Simulation summary

compound  method  remark  mean Born charge (Al) [e]  mean Born charge (La) [e]  mean Born charge (O) [e]  mean Born charge (Si) [e]  mean Born charge (Zr) [e]
amorphous La61Si22Al11Zr6 oxide  r2SCAN+rVV10  a learned potential made the glass  2.71  4.04  -2.29  3.17  4.70